Simulation summary

MgInGaHfO6 [R3] was studied in r2SCAN+D3(BJ), where its formation energy from the elements equals -2.7 eV/atom.

Within DFT (r2SCAN), WAlS4 [Cmmm] is found to have a formation energy from the elements of -0.7 eV/atom.

Ba2Mn2FeCoP4 [C222] was studied in MS0 (remark: doubtful: a missing or small moment may come from starting with too little spin, or none), where its formation energy from the elements equals -0.7 eV/atom.

CaVB4 [P6/mmm] was studied in DFT (PBEsol), where its formation energy from the elements equals -0.5 eV/atom.

Within DFT (LDA), ordered Sn0.25Ge0.75C2 [P3m1] (remark: doubtful: it includes the strain energy of another functional's geometry) is found to have a formation energy from the elements of 1.0 eV/atom.

Cs8AsPI2 [C2/m] was studied in DFT (PBEsol) (remark: doubtful: it relaxed to a cell whose proportions differ from the given one's by over 8%), where its formation energy from the elements equals -0.7 eV/atom.

Within MS-PBEl, RbCuS [I4/mmm] (initial structure: I4/mmm) is found to have a formation energy from the elements of -0.7 eV/atom.

Y2TiIn2 [Immm] was studied in LAK (remark: doubtful: it includes the strain energy of another functional's geometry), where its formation energy from the elements equals -0.4 eV/atom.

CsLiCdO2 [P3m1] was studied in DFT (PBEsol), where its formation energy from the elements equals -1.3 eV/atom.

CsRb2InCl6 [R3] was studied in DFT (PBEsol), where its formation energy from the elements equals -1.7 eV/atom.

W2VC3 [Cm] was studied in r2SCAN+SOC, where its formation energy from the elements equals -0.2 eV/atom.

CdGa2Se2Te2 [C2] was studied in DFT (LDA), where its formation energy from the elements equals -0.4 eV/atom.

Ba3NiO4 [I4/mmm] was studied in DFT (PBEsol), where its formation energy from the elements equals -2.2 eV/atom.

ordered Ga0.5Al0.5BN2 [R3m] was studied in DFT (LDA) (remark: doubtful: it includes the strain energy of another functional's geometry), where its formation energy from the elements equals -1.3 eV/atom.

Within hybrid DFT (HSE06), ordered Sn0.5Si0.25Ge0.25 [Imm2] is found to have a formation energy from the elements of 0.1 eV/atom.

Within r2SCAN+rVV10, CaInAlCl6 [P312] is found to have a formation energy from the elements of -1.9 eV/atom.

AuAgIn2 [Pm] was studied in hybrid DFT (HSE06), where its formation energy from the elements equals -0.1 eV/atom.

ordered PbSnS1.5Se0.5 [R-3m] was studied in MS2 (remark: doubtful: it includes the strain energy of another functional's geometry), where its formation energy from the elements equals -0.5 eV/atom.

W2IrNi [P4/mmm] was studied in DFT (LDA), where its formation energy from the elements equals -0.1 eV/atom.

Within DFT (PBEsol), Mg2GaSi [Amm2] is found to have a formation energy from the elements of -0.1 eV/atom.

Within MACE-MPA-0 (machine-learned potential), NiAuSn [I4/mmm] is found to have a formation energy from the elements of -0.1 eV/atom.

KRbTiF4Cl2 [Cm] was studied in mBEEF, where its formation energy from the elements equals -3.0 eV/atom.

Zr3GeO8 [Pmmm] was studied in hybrid DFT (HSE06), where its formation energy from the elements equals -3.0 eV/atom.

RbAu3Te2 [P-3m1] was studied in r2SCAN+rVV10, where its formation energy from the elements equals -0.3 eV/atom.